DD-PBE0 on HSE06 geometries predicts that Ca on Al's site next to Ca on Al's site in wurtzite AlN (P63mc) (charge 0, spin 1, about C1 symmetry, nucleus: Ca with 5 N at 2.16 to 2.70 Å, part of the defect, 2.27 Å from the atom with the most spin) has a quadrupole coupling eQVzz/h of ⁴³Ca of 3.57 MHz and a net spin on the atom (in its Voronoi cell) of 0.052 electrons.